Compound & Case & Method & Remark & Energy relative to the wurtzite film [meV per formula unit] \\
\hline
planar-constrained hexagonal h-GaN with 8.33% of the cations replaced by Mg and 8.33% by Hf & pinned to the wurtzite polymorph's (0001) surface mesh, biaxial in-plane strain of 0%, cation disorder from a single Ga40Mg4Hf4N48 SQS & DFT (r2SCAN) & not checked against measurements & 436.0 \\